Within PBEsol, HfZrC2 (Imma) is found to have a ΔHf of -0.98 eV/atom.
Within SevenNet-0 (machine-learned potential), MnPtNi₂ (Pmm2, orthorhombic) (under biaxial strain of -2.4% in the (010) plane, other dimensions fixed) is found to have a strain-induced change in total energy of 18.25 meV per atom and an average in-plane normal stress (+ tensile, − compressive) of -10.45 GPa.
Within SevenNet-0 (machine-learned potential), FeGa₂Te₄ (P4̄2m, tetragonal) (remark: not the ground state) is found to have a frequency of the lowest Γ-point optical mode (negative values denote imaginary frequencies) of 46.66 cm^-1.
Within PBEsol, cubic zirconia is found to have a theoretical density of 6.290 g/cc, an average nearest-neighbor distance of 2.194 angstrom, a cell parameter a of 5.067 angstrom and a closest interatomic contact involving zirconium of 2.194 angstrom. Experimentally, it has a density of 5.89 g/cm³ (cubic, single crystal) and a = 5.07 Å (fluorite).
TaPtS₄ (P2/m, monoclinic) was studied in r2SCAN, where its calculated VBM–CBM gap equals 0.00 eV.
Hf5Zr2C7 (I4/mmm) was studied in PET-OMAD-S (machine-learned potential), where its K0 equals 223 GPa.
Within PBEsol, NbFeCoSi (F4̄3m, cubic) (uniaxial [110] strain of -1.5%) is found to have an atomic volume of 12.1 A^3/atom.
MgGeSi₂N₄ (I4̄, tetragonal) was studied in LDA, where its atomic volume equals 11.2 A^3/atom.
SnSiO₄ (F222, orthorhombic) ((001) plane strained biaxially by -3%) was studied in PBE, where its me* equals 0.61 m0.
Sc₄In₃N₇ (C2/m, monoclinic) was studied in PBE, where its K0 equals 180 GPa.
Within PBEsol, In₄Sb₃I₃ (P2/m, monoclinic) ((001) plane strained biaxially by -2.25%) is found to have an atomic volume of 32.1 A^3/atom.
Within SevenNet-0 (machine-learned potential), Li₂TaNbO₆ (R3̄, rhombohedral) is found to have a Hill shear modulus of 81.19 GPa, an isotropic Young's modulus in the Voigt–Reuss–Hill (VRH) scheme of 200.5 GPa, a C11 of 227.0 GPa, a C12 of 47.59 GPa, a C13 of 89.35 GPa and a C33 of 235.0 GPa.
CuGeVO₄ (Cmcm, orthorhombic) was studied in PBE+U, where its ΔHf equals -1.87 eV/atom.
Within PET-OMAD-S (machine-learned potential), MoPtSi (I4mm) is found to have a C11 of 191.7 GPa, a C12 of 308.6 GPa, a C13 of 220.6 GPa, a C33 of 312.5 GPa and a C44 of 125.8 GPa.
In2PSb (P-4m2) was studied in SCAN, where its atomic volume equals 29.7 A^3/atom.
WMoTe4 (P-6m2) was studied in optB88-vdW, where its atomic volume equals 27.3 A^3/atom.
Within LDA, HfSn₂O₆ (I4/mmm, tetragonal) is found to have a calculated direct band gap of 0.965 eV.
Within RPBE, BaZn₂F₆ (P3̄m1, trigonal) is found to have a calculated VBM–CBM gap of 3.96 eV.
Within WC, RuMnCoSi (F4̄3m, cubic) is found to have a calculated VBM–CBM gap of 0.00 eV.
Within PBEsol, V₂TaTiC₄ (C2/m, monoclinic) is found to have an atomic volume of 9.6 A^3/atom.
CsPt₂Se₃ (R3̄m, rhombohedral) (external pressure of 6 GPa) was studied in PBEsol, where its atomic volume equals 24.1 A^3/atom.
alpha-PbO2-type tin dioxide was studied in PBEsol (remark: doubtful), where its static dielectric constant κ equals 13.0. Measurements on SnO2 (P42/mnm) find a static permittivity of 9 (ceramic).
ZrGeSi₂O₈ (I4̄, tetragonal) ((001) plane strained biaxially by +0.75%) was studied in PBEsol, where its atomic volume equals 9.5 A^3/atom.
GaVC₂ (R3m, rhombohedral) was studied in PET-MAD-S 1.6 (machine-learned potential), where its frequency of the lowest Γ-point optical mode (negative values denote imaginary frequencies) equals 149.4 cm^-1.